LaAu (Cmcm); DFT-r2SCAN; volume 27.7 Å³ per atom